First-principles data

## cubic Li2RhGa (space group F-43m, No. 216), (001)-plane biaxial strain: +2.4%, cell clamped out of plane
MACE-MPA-0 (machine-learned potential) results
minimum optical phonon frequency ω_min at the Γ point (imaginary modes negative): 148.1 1/cm

## rhombohedral GaAl4P4As (space group R3m, No. 160), [0001], [11-20] shear strain component = +1.2%
r2SCAN results
harmonic average of the effective mass of holes over crystal directions: 0.355 m_0
optical transition energy (median): 5.094 eV
strain energy: 0.428 meV per atom
shear stress σs: 0.546 GPa

## Sc3AlN4 (space group P21/m)
PBEsol results
total energy with respect to the P2/m-ordered phase: -21.71 meV per atom

## tetragonal AgAl2S4 (space group P-42m, No. 111)
MACE-MPA-0 (machine-learned potential) results
average volume per atom: 22.8 Å³/atom

## monoclinic AlInB8P6Sb4 (space group Pm, No. 6)
HSE06 results
calculated VBM–CBM gap: 0.76 eV

## Ru2Pt (space group P-3m1), at 20 GPa
PBEsol results
average volume per atom: 13.6 Å³/atom

## alpha-quartz SiO2
r2SCAN results
formation energy: -3.06 eV/atom
measured: formation enthalpy = -909.11 kJ/mol (chalcedony, 298.15 K)

## orthorhombic Cs3VO4 (space group Imm2, No. 44)
HLE17 results
me*: 3.27 m_0

## Hf5TaAg2 (space group P-4m2)
r2SCAN results
electronic DOS in a window of about ±0.2 eV centered on the Fermi energy: 0.867 states/eV per atom

## monoclinic Ga2Al3AsSb4 (space group Cm, No. 8)
HSE06 results
calculated VBM–CBM gap: 1.15 eV

## monoclinic Ba3Zn6Al3SiGe2 (space group C2, No. 5)
PET-OMat-S (machine-learned potential) results
minimum optical phonon frequency ω_min at the Γ point (imaginary modes negative): 62.33 1/cm

## tetragonal Fe3CoNi4 (space group P4/mmm, No. 123), constrained to the Fe3CoPt4 lattice
r2SCAN results
magnetic moment: 1.76 μB/atom

## orthorhombic SnBi3O7 (space group C222_1, No. 20)
PBEsol results
remark: doubtful: the average over energy may be far from the value at the Fermi level itself, and can even change the other way
electronic DOS in a window of about ±0.4 eV centered on the Fermi energy: 0.300 states/eV per atom

## monoclinic C4H4N8O2 (space group P2_1/c, No. 14), pressure: 1.5 GPa
rev-vdW-DF2 results
calculated VBM–CBM gap: 2.09 eV

## rhombohedral Mo3W3Sn2 (space group R-3, No. 148)
PBEsol results
remark: without LO-TO splitting
maximum zone-center phonon frequency (no LO-TO splitting): 250 1/cm

## ZnNiO2 (space group Pmmm)
PBEsol results
formation energy: -0.99 eV/atom

## monoclinic K2S5 (space group C2/m, No. 12)
r2SCAN results
calculated VBM–CBM gap: 1.65 eV

## tetragonal In4GaSb5 (space group I-4, No. 82)
HSE06 results
calculated minimum direct energy gap: 0.344 eV
measured: Ga0.2In0.8Sb (alloy, F-43m): band gap = 0.23 eV (polycrystal, 300 K, electrical and optical)

## hexagonal PdTe, [1-100], [0001] shear strain component = +1.5%
r2SCAN results
electronic DOS in a window of about ±0.2 eV centered on the Fermi energy: 0.475 states/eV per atom
mean magnitude of the group velocity on the Fermi surface: 5.940 10⁵ m/s
strain energy: 0.172 meV per atom
shear stress σs: 0.231 GPa

## trigonal In2AgAu3Sn3 (space group P3m1, No. 156)
PBEsol results
remark: doubtful
electronic DOS in a window of about ±0.2 eV centered on the Fermi energy: 0.296 states/eV per atom

## Cu2GeS3 (space group Cm), Cm order
LDA results
electronic DOS in a window of about ±0.4 eV centered on the Fermi energy: 0.334 states/eV per atom
total energy with respect to the Imm2-ordered phase: 79.85 meV per atom

## rhombohedral KNaLiAg3P2 (space group R3m, No. 160), constrained to the KNaLiAu3P2 lattice
HSE06 results
absorption edge at α = 10 μm⁻¹: 1.741 eV
n(589 nm): 3.506
n(193 nm): 1.119
extinction coefficient k at 193 nm: 1.509

## tetragonal CaCuAsF (space group P4/nmm, No. 129)
HSE06 results
calculated VBM–CBM gap: 0.00 eV

## trigonal AlBN2 (space group P3m1, No. 156)
PBEsol results
harmonic average of the effective mass of holes over crystal directions: 0.836 m_0

## orthorhombic CTe2 (space group Cmce, No. 64), pressure: 1.5 GPa
rVV10 results
average volume per atom: 29.4 Å³/atom

## cubic TmMg3 (space group Pm-3m, No. 221)
HSE06 results
calculated VBM–CBM gap: 0.00 eV

## rhombohedral CdInAsS (space group R3m, No. 160)
r2SCAN results
formation energy: -0.59 eV/atom

## CuGa2SbS2 (space group I-4m2)
r2SCANh results
calculated minimum direct energy gap: 0.273 eV

## AgCd2AlSe4 (space group Cm), -1.5% uniaxial strain along [100]
PBEsol results
calculated minimum direct energy gap: 0.237 eV

## rock-salt RbH (space group Fm-3m)
PBEsol results
ν_VRH: 0.205
polycrystalline longitudinal elastic wave velocity vl: 2.986 km/s
polycrystalline transverse sound velocity: 1.818 km/s
Debye characteristic temperature from elastic data: 201.8 K

## cubic HfPdAuAl (space group F-43m, No. 216)
LDA results
electronic DOS in a window of about ±0.2 eV centered on the Fermi energy: 0.434 states/eV per atom
mean magnitude of the group velocity on the Fermi surface: 6.067 10⁵ m/s

## tetragonal InO (space group P4_12_12, No. 92)
DD-RSH-CAM results
calculated minimum direct energy gap: 4.418 eV
optical transition energy (median): 7.109 eV